Q: What does rSCAN give for Zn2AgAu2Sr (P-3m1)?
A: The calculated E_gap is 0.00 eV.